Calculated properties

Be4IrAl intermetallic (F-43m) was studied in PET-OMAD-S (machine-learned potential), where its GH equals 145.1 GPa, its E_VRH equals 337.1 GPa, its elastic stiffness coefficient c11 equals 370.6 GPa, its elastic stiffness coefficient c12 equals 63.95 GPa, its elastic stiffness coefficient c44 equals 139.8 GPa and its Voigt-Reuss-Hill Poisson ratio ν_VRH equals 0.162.

Au7Zn intermetallic (Fm-3m) was studied in PET-OMAD-S (machine-learned potential), where its GH equals 20.78 GPa, its E_VRH equals 59.71 GPa, its elastic stiffness coefficient c11 equals 175.8 GPa, its elastic stiffness coefficient c12 equals 147.8 GPa, its elastic stiffness coefficient c44 equals 27.08 GPa and its Voigt-Reuss-Hill Poisson ratio ν_VRH equals 0.437.

the gallium bismuth selenide GaBiSe (P2_1/m) was studied in rVV10, where its GH equals 9.91 GPa, its E_VRH equals 25.70 GPa and its Voigt-Reuss-Hill Poisson ratio ν_VRH equals 0.296.

Within PET-MAD-S 1.6 (machine-learned potential), the radium strontium sulfide Ra2SrS3 (Immm) is found to have a GH of 26.21 GPa, an E_VRH of 65.77 GPa, a Voigt-Reuss-Hill Poisson ratio ν_VRH of 0.255, an isotropic aggregate VP of 3.861 km/s, a polycrystalline shear wave velocity of 2.215 km/s and a Debye temperature from elastic constants of 228.5 K.

Within MACE-MPA-0 (machine-learned potential), Hf3TiCN3 (Pmmm) is found to have a GH of 174.2 GPa, an E_VRH of 433.9 GPa, a Voigt-Reuss-Hill Poisson ratio ν_VRH of 0.245, an isotropic aggregate VP of 6.652 km/s, a polycrystalline shear wave velocity of 3.863 km/s and a Debye temperature from elastic constants of 568.1 K.

Within MACE-MPA-0 (machine-learned potential), PtSO4 (I-4) is found to have a GH of 30.02 GPa, an E_VRH of 74.62 GPa, an elastic stiffness coefficient c11 of 175.9 GPa, an elastic stiffness coefficient c12 of -16.13 GPa, an elastic stiffness coefficient c13 of 22.93 GPa and an elastic stiffness coefficient c33 of 57.88 GPa.

Within PET-OMAD-S (machine-learned potential), ZrV3C2N2 (Pmmm) is found to have a GH of 144.5 GPa, an E_VRH of 368.9 GPa, a Voigt-Reuss-Hill Poisson ratio ν_VRH of 0.277, an isotropic aggregate VP of 8.514 km/s, a polycrystalline shear wave velocity of 4.732 km/s and a Debye temperature from elastic constants of 740.2 K.

Within PET-OMat-S (machine-learned potential), Na2ZnSnSe4 (I-42m) is found to have a GH of 6.36 GPa, an E_VRH of 17.82 GPa, an elastic stiffness coefficient c11 of 34.28 GPa, an elastic stiffness coefficient c12 of 30.11 GPa, an elastic stiffness coefficient c13 of 22.39 GPa and an elastic stiffness coefficient c33 of 51.00 GPa.

Within PET-OMat-S (machine-learned potential), Sn4AsI3Br2 (C2/m) is found to have a GH of 9.41 GPa, an E_VRH of 23.09 GPa, a highest Γ-point phonon frequency of the simulation cell of 154.6 1/cm, a ΔH_mix relative to Sn4AsI5 (C2/m) and Sn4AsBr5 (C2/m) of 0.585 meV/atom, a Voigt-Reuss-Hill Poisson ratio ν_VRH of 0.227 and an isotropic aggregate VP of 2.361 km/s.

Within PET-OMAD-S (machine-learned potential), Sr6N2BiSb (Fm-3m) is found to have a GH of 43.68 GPa, an E_VRH of 102.1 GPa, a highest Γ-point phonon frequency of the simulation cell of 412.4 1/cm, a ΔH_mix relative to Sr3NBi (Pm-3m) and Sr3NSb (Pm-3m) of 1.138 meV/atom, a Voigt-Reuss-Hill Poisson ratio ν_VRH of 0.169 and an isotropic aggregate VP of 4.514 km/s.

Within PET-MAD-S 1.6 (machine-learned potential), Ca2HgNSb (P4/mmm) is found to have a GH of 37.64 GPa, an E_VRH of 94.28 GPa, an elastic stiffness coefficient c11 of 110.0 GPa, an elastic stiffness coefficient c12 of 28.87 GPa, an elastic stiffness coefficient c13 of 45.13 GPa and an elastic stiffness coefficient c33 of 115.5 GPa.

Mg6Pd2Al (P-3m1) was studied in PET-MAD-S 1.6 (machine-learned potential), where its GH equals 23.76 GPa, its E_VRH equals 63.28 GPa, its elastic stiffness coefficient c11 equals 123.2 GPa, its elastic stiffness coefficient c12 equals 42.24 GPa, its elastic stiffness coefficient c13 equals 23.59 GPa and its elastic stiffness coefficient c33 equals 138.9 GPa.

Within MACE-MPA-0+D3(BJ) (machine-learned potential), Al3As2Bi (Imm2) is found to have a GH of 26.42 GPa, an E_VRH of 70.38 GPa, a Voigt-Reuss-Hill Poisson ratio ν_VRH of 0.332, an isotropic aggregate VP of 4.662 km/s, a polycrystalline shear wave velocity of 2.338 km/s and a Debye temperature from elastic constants of 266.4 K.

Within DFT (LDA), Cs2TeO4 (I-42m) is found to have a GH of 1.19 GPa, an E_VRH of 3.49 GPa, an elastic stiffness coefficient c11 of 26.20 GPa, an elastic stiffness coefficient c12 of 20.36 GPa and an elastic stiffness coefficient c13 of 15.75 GPa.

the rubidium sodium bromide RbNaBr2 (R-3m) was studied in PET-OMat-S (machine-learned potential), where its GH equals 7.47 GPa, its E_VRH equals 19.16 GPa, its elastic stiffness coefficient c11 equals 22.19 GPa, its elastic stiffness coefficient c12 equals 9.93 GPa, its elastic stiffness coefficient c13 equals 10.77 GPa and its elastic stiffness coefficient c33 equals 25.48 GPa.

TiPdCu intermetallic (I4mm) was studied in PET-MAD-S 1.6 (machine-learned potential), where its GH equals 43.26 GPa, its E_VRH equals 118.0 GPa, its elastic stiffness coefficient c11 equals 158.5 GPa, its elastic stiffness coefficient c12 equals 145.7 GPa, its elastic stiffness coefficient c13 equals 112.0 GPa and its elastic stiffness coefficient c33 equals 247.8 GPa.

Within DFT-PBEsol, the magnesium hafnium titanium oxide Mg2HfTiO6 (R3) is found to have a GH of 89.23 GPa, an E_VRH of 228.4 GPa, a highest Γ-point phonon frequency of the simulation cell of 759.9 1/cm, a ΔH_mix relative to MgTiO3 (R3c) and MgHfO3 (R3c) of 13.48 meV/atom, a Voigt-Reuss-Hill Poisson ratio ν_VRH of 0.280 and an isotropic aggregate VP of 7.133 km/s.

Within DFT-PBEsol, half-Heusler LiZnAs (F-43m) is found to have a GH of 44.01 GPa, an E_VRH of 106.2 GPa, an elastic stiffness coefficient c11 of 110.1 GPa, an elastic stiffness coefficient c12 of 35.63 GPa and an elastic stiffness coefficient c44 of 49.18 GPa.

CdHg3S3Te (R3m) was studied in DFT-PBEsol, where its GH equals 14.41 GPa, its E_VRH equals 39.69 GPa, its elastic stiffness coefficient c11 equals 75.98 GPa, its elastic stiffness coefficient c12 equals 42.75 GPa, its elastic stiffness coefficient c13 equals 40.81 GPa and its elastic stiffness coefficient c33 equals 84.40 GPa.

Zn3Se2Te (P3m1) was studied in Stillinger-Weber (force field), where its GH equals 32.38 GPa, its E_VRH equals 85.23 GPa, its elastic stiffness coefficient c11 equals 141.8 GPa, its elastic stiffness coefficient c12 equals 64.48 GPa, its elastic stiffness coefficient c13 equals 46.72 GPa and its elastic stiffness coefficient c33 equals 107.7 GPa.

Within PET-OMAD-S (machine-learned potential), ZrTi2CuN (P4/mmm) is found to have a GH of 76.15 GPa, an E_VRH of 196.9 GPa, an elastic stiffness coefficient c11 of 294.7 GPa, an elastic stiffness coefficient c12 of 110.3 GPa, an elastic stiffness coefficient c13 of 75.09 GPa and an elastic stiffness coefficient c33 of 314.0 GPa.

Zn7S2Se3Te2 (R3m) was studied in PET-OMAD-S (machine-learned potential), where its GH equals 27.13 GPa, its E_VRH equals 70.76 GPa, its elastic stiffness coefficient c11 equals 102.6 GPa, its elastic stiffness coefficient c12 equals 40.87 GPa, its elastic stiffness coefficient c13 equals 35.71 GPa and its elastic stiffness coefficient c33 equals 111.8 GPa.

AgCo2BO4 (I-42m) was studied in DFT-PBEsol (remark: not the ground state), where its GH equals 41.69 GPa, its E_VRH equals 115.8 GPa, its elastic stiffness coefficient c11 equals 228.1 GPa, its elastic stiffness coefficient c12 equals 170.6 GPa, its elastic stiffness coefficient c13 equals 152.5 GPa and its elastic stiffness coefficient c33 equals 184.4 GPa.

the barium silver arsenide Ba2AgAs (Fm-3m) was studied in PET-MAD-S 1.6 (machine-learned potential), where its GH equals 16.16 GPa, its E_VRH equals 42.07 GPa, its elastic stiffness coefficient c11 equals 70.03 GPa, its elastic stiffness coefficient c12 equals 17.91 GPa, its elastic stiffness coefficient c44 equals 11.62 GPa and its Voigt-Reuss-Hill Poisson ratio ν_VRH equals 0.301.

Within SevenNet-0 (machine-learned potential), SrCaPt2Ga intermetallic (Imm2) is found to have a GH of 19.82 GPa, an E_VRH of 54.58 GPa, a Voigt-Reuss-Hill Poisson ratio ν_VRH of 0.377, an isotropic aggregate VP of 3.426 km/s, a polycrystalline shear wave velocity of 1.523 km/s and a Debye temperature from elastic constants of 180.3 K.

the tantalum tungsten molybdenum nitride TaWMo2N4 (Pmm2) was studied in PET-MAD-S 1.6 (machine-learned potential), where its GH equals 124.7 GPa, its E_VRH equals 325.1 GPa, its Voigt-Reuss-Hill Poisson ratio ν_VRH equals 0.304, its isotropic aggregate VP equals 5.978 km/s, its polycrystalline shear wave velocity equals 3.175 km/s and its Debye temperature from elastic constants equals 485.7 K.

Within PET-OMAD-S (machine-learned potential), Sr4Zn intermetallic (I4/m) is found to have a GH of 5.53 GPa, an E_VRH of 14.66 GPa, an elastic stiffness coefficient c11 of 20.35 GPa, an elastic stiffness coefficient c12 of 14.04 GPa, an elastic stiffness coefficient c13 of 6.50 GPa and an elastic stiffness coefficient c33 of 32.41 GPa.

Within DFT-PBEsol, CsNa2Bi intermetallic (R-3m) is found to have a GH of 7.97 GPa, an E_VRH of 18.66 GPa, an elastic stiffness coefficient c11 of 37.47 GPa, an elastic stiffness coefficient c12 of 9.17 GPa, an elastic stiffness coefficient c13 of 2.68 GPa and an elastic stiffness coefficient c33 of 7.44 GPa.

PbTi2SnO6 (Amm2) was studied in SevenNet-0 (machine-learned potential), where its GH equals 33.10 GPa, its E_VRH equals 83.44 GPa, its Voigt-Reuss-Hill Poisson ratio ν_VRH equals 0.260, its isotropic aggregate VP equals 4.114 km/s, its polycrystalline shear wave velocity equals 2.342 km/s and its Debye temperature from elastic constants equals 319.7 K.

the strontium silicide SrSi2 (R-3m) was studied in PET-OMat-S (machine-learned potential), where its GH equals 41.41 GPa, its E_VRH equals 98.44 GPa, its total-energy difference E − E_I41/amd equals 18.61 meV/atom, its Voigt-Reuss-Hill Poisson ratio ν_VRH equals 0.189, its isotropic aggregate VP equals 5.744 km/s and its polycrystalline shear wave velocity equals 3.559 km/s.

Within PET-OMat-S (machine-learned potential), MgIn2Se2Te2 (P1) is found to have a GH of 13.20 GPa, an E_VRH of 33.20 GPa, a Voigt-Reuss-Hill Poisson ratio ν_VRH of 0.258, an isotropic aggregate VP of 2.919 km/s, a polycrystalline shear wave velocity of 1.668 km/s and a Debye temperature from elastic constants of 171.4 K.

Within PET-OMat-S (machine-learned potential), InAlB2Sb4 (Pmm2) is found to have a GH of 30.38 GPa, an E_VRH of 78.17 GPa, a Voigt-Reuss-Hill Poisson ratio ν_VRH of 0.287, an empirical-model Hv of 4.587 GPa, an isotropic aggregate VP of 4.360 km/s and a polycrystalline shear wave velocity of 2.385 km/s.